Calculated properties

When a vertical HfSSe/MoₓW₁₋ₓS₂ (x = 0.75) heterostructure of monolayers is calculated with r2SCAN+rVV10, the binding energy is 15.9 meV/Å², the spacing is 3.40 Å and the interface dipole is 0.0129 eV.
We ran r2SCAN+rVV10 on RbTbS₂(0001) on top of hexagonal MoTe₂(0001) and found that its work of separation is 0.218 J/m², its shortest distance across is 3.62 Å and its interface dipole is -2.19 eV.
When the a-Si₀.₈B₀.₂O₁.₆₃N₀.₁₈–GaN interface is calculated with dielectric-dependent PBE0 (remark: a learned potential made the glass), the calculated insulator gap is 8.46 eV.
When Pt(111) on top of Ti₉Se₂(010) is calculated with r2SCAN+rVV10, the work of separation is 3.97 J/m², the shortest distance across is 2.46 Å and the contact potential is 1.72 eV.
When WC(10-10) on top of Ir(110) is calculated with r2SCAN+rVV10, the work of separation is 5.61 J/m², the shortest distance across is 1.96 Å and the contact potential is 0.507 eV.
When P42/nmc ZrO2(101) on I-42d CuAlS2(101), fit 2 is calculated with r2SCAN+rVV10 with HSE06 band edges, the valence offset (film less substrate) is -3.14 eV and the conduction offset (film less substrate) is -0.587 eV.
We ran r2SCAN+rVV10 on Cu₃TaTe₄(110) on top of Ca₂PI(10-14) and found that its work of separation is 0.580 J/m², its shortest distance across is 2.26 Å and its interface dipole is 0.806 eV.
We ran r2SCAN+rVV10 on MoSi₂(001) on top of AgScO₂(01-12), fit 2 (remark: this method failed a lab check: work of separation) and found that its work of separation is 1.68 J/m².
We ran r2SCAN+rVV10 on Ag(111) on top of Cs₂ZrCl₆(111) and found that its shortest distance across is 3.20 Å and its interface dipole is 0.892 eV.
When Rb₂P₃(111) on top of Si(111) is calculated with r2SCAN+rVV10, the shortest distance across is 2.32 Å.
We ran DFT-r2SCAN on a-ZrO₂ with a Ta₃In metal gate (remark: a learned potential made the glass) and found that its work function of the parted electrode is 4.05 eV and its unrelaxed work of separation is 1.62 J/m².
We ran r2SCAN+rVV10 on Cu₃Al(100) on top of AgAuF₄(101) and found that its shortest distance across is 1.67 Å and its interface dipole is -2.70 eV.
When SiTe₂(0001) on top of In₂Ge₂O₇(010) is calculated with r2SCAN+rVV10 (remark: this method failed a lab check: work of separation), the work of separation is 0.516 J/m².
When Y₃HfN₄ in Cmmm, #65 is calculated with DFT-r2SCAN, the energy given off on taking up solid Cu is 0.00 eV per Cu atom and the mass that the first step takes up as Cu is 0.0 %.
We ran r2SCAN+rVV10 with HSE06 band edges on CdTe(110) on La₂Zr₂O₇(110) and found that its valence offset (film less substrate) is 2.44 eV and its conduction offset (film less substrate) is -1.82 eV.
We ran r2SCAN+rVV10 on Al(100) on top of Ag₂ZnSnS₄(001) and found that its shortest distance across is 2.63 Å and its interface dipole is -0.374 eV.
When Al(111) on top of Pd₄Se(110) is calculated with r2SCAN+rVV10, the work of separation is 4.55 J/m², the shortest distance across is 2.46 Å and the contact potential is -0.502 eV.
When a vertical MgCl₂/antimonene heterostructure of monolayers is calculated with r2SCAN+rVV10 with HSE06 band edges (remark: this method failed a lab check: barrier for holes), the hole barrier from the lower sheet into the upper is 4.33 eV.
We ran r2SCAN+rVV10 with HSE06 band edges on BaWO₄(101) on InNbO₄(010) and found that its valence offset (film less substrate) is -0.415 eV and its conduction offset (film less substrate) is 0.932 eV.
We ran r2SCAN+rVV10 on Co₂FeAl(111) on top of YCuS₂(001) and found that its shortest distance across is 2.25 Å and its interface dipole is -0.766 eV.
We ran r2SCAN+rVV10 on Mo(110) on top of Bi₂Se₃O₁₀(100) (remark: this method failed a lab check: work of separation) and found that its work of separation is 3.86 J/m².
We ran r2SCAN+rVV10 with HSE06 band edges on a Pd₃Sn(110) contact to ZnGeAs₂(110) (remark: this method failed a lab check: a barrier's change between two metals on one substrate) and found that its electron barrier is 0.653 eV and its hole barrier is 0.368 eV.
We ran DFT-r2SCAN on InNbO₃ in R-3, #148 and found that its bulk modulus is 29 GPa.
We ran r2SCAN+rVV10 on BAs(110) on top of GaSb(110) and found that its work of separation is 1.22 J/m², its shortest distance across is 2.17 Å and its interface dipole is 0.838 eV.
We ran r2SCAN+rVV10 on a film of Co(0001) on MgO(110) (remark: this method failed a lab check: a work of adhesion's change between two substrates) and found that its work of separation is 1.86 J/m², its work of adhesion (at most twice the metal's surface energy) is 1.86 J/m² and its contact angle is 106 degrees.
We ran r2SCAN+rVV10 on Ag(110) on top of Ba₂Bi₂O₅(100) and found that its shortest distance across is 2.25 Å and its interface dipole is 0.877 eV.
We ran r2SCAN+rVV10 on bilayer ZrGeTe and found that its normal stiffness is 40.7 GPa/nm, its shear stiffness is 45.3 GPa/nm and its gap between the layers' outermost nuclei is 2.87 Å.
We ran r2SCAN+rVV10 on Pm-3m Sr3SnO(100) on P63/mmc Tb(10-10), fit 2 and found that its work of separation is 1.64 J/m², its shortest distance across is 3.21 Å and its contact potential is -0.170 eV.
When Fm-3m NiSi2(111) on Fm-3m Xe(111) is calculated with r2SCAN+rVV10 (remark: this method failed a lab check: work of separation), the work of separation is 0.182 J/m².
When YCuS₂(100) on top of TiO₂(110) (P4₂/mnm) is calculated with r2SCAN+rVV10, the work of separation is 1.24 J/m², the shortest distance across is 2.25 Å and the interface dipole is 0.318 eV.
When In₅P₃S₃ in Cm, #8 is calculated with r2SCAN+rVV10, the shear modulus is 22 GPa and the Young's modulus is 57 GPa.
We ran r2SCAN+rVV10 with HSE06 band edges on Sr₂B₂O₅(101) on t-ZrO₂(100) and found that its valence offset (film less substrate) is -0.730 eV and its conduction offset (film less substrate) is -0.254 eV.